Q: What does r2SCAN on r2SCAN+rVV10 geometries give for an Al atom (bonded to C and 2 Cl, and to O of the surface) of intact adsorbed AlMeCl2 on hydroxylated α-Al2O3(0001) slab carrying 15.3 bridging OH groups per square nanometer of surface (surface coverage 0.73 nm⁻²)?
A: The net Bader charge of the aluminum atom in the ground state is 2.37 e, the Bader charge of Al with the core hole (hole charge included) is 2.55 e and the ΔN_Bader of the adsorbate (core-hole state minus ground state, overestimates charge transfer) is 0.18.

Task: estimate the r2SCAN on r2SCAN+rVV10 geometries result for an Al atom (in AlCl3HHfO2; bonded to 2 O, and to 2 O of the surface) of the adsorbed product of the step Al-O-H* + HfCl4 → Al-O-HfCl3* + HCl (earlier: AlMe3 monomer binds at O-H and loses Me as CH4, then H2O replaces the grafted group's Me with OH, releasing CH4 (twice)) on hydroxylated α-cristobalite SiO2(101) (single silanols, 4.9 OH/nm²) (surface coverage 0.61 nm⁻²) (remark: the product may have lower forms).
Answer: net Bader charge of the aluminum atom in the ground state 2.49 e, Bader charge of Al with the core hole (hole charge included) 2.99 e and ΔN_Bader of the adsorbate (core-hole state minus ground state, overestimates charge transfer) 0.24

Q: What does r2SCAN meta-GGA give for TiAl in P4/mmm (L10 structure)?
A: The Bader charge of Al (on the site beside 4 Al and 8 Ti) is -0.74 e and the Bader charge of Ti (on the site beside 4 Ti and 8 Al) is 0.74 e.

Q: What does r2SCAN meta-GGA give for interstitial Al in amorphous GeO2 (charge state q = +2, lowest-energy site per supercell, averaged over supercells) (remark: a learned potential made the glass)?
A: The Bader charge of Al is 2.60 e and the total magnetisation is 1 μB.

Q: What does r2SCAN on r2SCAN+rVV10 geometries give for a surface Al atom (bonded to 9 Al, and to O of the adsorbate; level with the adsorbate-free surface's top heavy atom; one of 3 alike) beside intact adsorbed OH on bare Al(111) slab (surface coverage 0.91 nm⁻²)?
A: The net Bader charge of the aluminum atom in the ground state is 0.32 e and the Bader charge of Al with the core hole (hole charge included) is -0.95 e.

Q: What does r2SCAN on r2SCAN+rVV10 geometries give for a surface Al atom (bonded to 6 Ru and 2 Al, and to F of the adsorbate; 0.2 Å above the adsorbate-free surface's top heavy atom; one of 2 alike) beside intact adsorbed SiF4 on clean (110) surface of RuAl (surface coverage 1.00 nm⁻²) (remark: partly dissociated, with a bond stretched by over 18%; at best metastable, as a reacted form is lower)?
A: The net Bader charge of the aluminum atom in the ground state is 1.96 e and the Bader charge of Al with the core hole (hole charge included) is 0.73 e.

Q: What does r2SCAN meta-GGA give for interstitial Al in amorphous Ga2O3 (charge state q = +3, lowest-energy site per supercell, averaged over supercells) (remark: a learned potential made the glass)?
A: The Bader charge of Al is 2.58 e and the total magnetisation is 0 μB.

Task: estimate the r2SCAN meta-GGA result for an extra Al atom in amorphous Si2N2O (charge 0, mean over cells) (remark: a learned potential made the glass; a saddle is unconfirmed; charge or spin leaves the guest in some cells).
Answer: Bader net charge q_B of Al at the top of the migration barrier 2.16 e, total spin magnetic moment at the top of the migration barrier 1 μB, minimum Al–neighbour separation at the saddle point of the migration path 1.78 Å and glass strain energy at the top of the migration barrier 8.92 eV

Q: What does r2SCAN on r2SCAN+rVV10 geometries give for an Al atom (bonded to 3 N, and to 3 Ru of the surface) of intact adsorbed Al(NMe2)3 on bare Ru(0001) (coverage 0.99 per nm²)?
A: The net Bader charge of the aluminum atom in the ground state is 2.31 e, the Bader charge of Al with the core hole (hole charge included) is 2.02 e and the ΔN_Bader of the adsorbate (core-hole state minus ground state, overestimates charge transfer) is 1.15.

Task: estimate the r2SCAN on r2SCAN+rVV10 geometries result for a surface Al atom (bonded to 6 Ni and 4 Al, and to Zn of the adsorbate; level with the adsorbate-free surface's top heavy atom) beside reacted ZnMe2 (split into CH3Zn (on Al and Ni) and CH3 (on Al and Ni)) on clean (110) surface of NiAl (surface coverage 1.08 nm⁻²) (remark: other products may be lower).
Answer: net Bader charge of the aluminum atom in the ground state 1.53 e and Bader charge of Al with the core hole (hole charge included) -0.14 e

Task: estimate the r2SCAN+rVV10 result for Al single atom on suspended monolayer h-BN with a single V_B defect (relaxed adsorption geometry).
Answer: Bader charge of Al 2.47 e, atomic moment of aluminum by Hirshfeld analysis 0.00 μB, total magnetisation 0 μB and minimum Al–N separation 1.73 Å

Q: What does r2SCAN meta-GGA give for interstitial Al in amorphous W39Si23N38 (inserted into the largest voids, then relaxed, average over sites) (remark: a learned potential made the glass)?
A: The Q_B(Al) at the TS of the lowest-E_a hop is 2.24 e, the Bader volume of Al at the saddle point of the lowest-barrier hop is 5.3 Å³, the atomic magnetic moment of Al at the saddle of the minimum-barrier hop is 0.0 μB and the first-neighbor distance of Al at the saddle of the hop with the lowest activation energy is 1.85 Å.

Q: What does r2SCAN on r2SCAN+rVV10 geometries give for a surface Al atom (bonded to 4 N, and to Al of the adsorbate; 1.0 Å below the adsorbate-free surface's top heavy atom) beside reacted AlMe2Cl (split into CH3AlCl (on Al and N) and CH3 (on Al)) on clean (10-10) surface of AlN (surface coverage 1.08 nm⁻²) (remark: other products may be lower)?
A: The net Bader charge of the aluminum atom in the ground state is 2.39 e and the Bader charge of Al with the core hole (hole charge included) is 2.67 e.

Q: What does r2SCAN meta-GGA give for a vacancy of Al next to a vacancy of As in zinc-blende AlAs in F-43m (charge -2, atom: Al with 4 As at 2.40 to 2.50 Å, 3.9 Å from the defect) (remark: the vacancy's electrons may be shared out unevenly)?
A: The net Bader charge on Al in the ground state is 1.96 e and the change in Al Bader charge relative to the perfect crystal is -0.03 e.

Q: What does r2SCAN+rVV10 give for single Al atom on freestanding 1H-MoSe2 monolayer with one Se vacancy in the top Se layer (adsorbed from below)?
A: The Bader charge of Al is 0.93 e, the atomic moment of aluminum by Hirshfeld analysis is 0.00 μB, the total magnetisation is 1 μB and the minimum Al–Se separation is 2.65 Å.

Q: What does r2SCAN meta-GGA give for an additional aluminum atom in an amorphous SiOCN matrix containing 11% hydrogen (charge state q = +3, lowest-energy site per supercell, averaged over supercells) (remark: the glass is a bond-switching model)?
A: The Bader charge of Al is 2.58 e and the total magnetisation is 0 μB.